Calculated properties

| compound | case | method | lowest Wiberg bond order from Sn to the ligand's alcohol OH | highest Wiberg bond order from Sn to the ligand's alcohol OH | Sn–OH Wiberg bond index |
|---|---|---|---|---|---|
| dication [Sn(C2H8NO)2(OH)2]²⁺ in water | distorted seesaw, singlet, ligand bound by 2 alcohol OH, protonated at amine N ×2 and coordinated alcohol O ×2; ligand, in any protonation state: ethanolamine | ωB97M-V/SMD//B3LYP-D4 with no outer waters | 0.19 | 0.20 | 0.58 |